First-principles data

rhombohedral Bi2Se3 in R-3m, sheet, 3 layers by PBE+D3(BJ) => mean distance to the nearest neighbour 2.901 Å, height between the outermost atoms 26.04 Å, mean spacing of the layers 9.511 Å
TaWMo2 in Cmm2, (010) surface, 9.1 Å film by r2SCAN => computed band gap 0.00 eV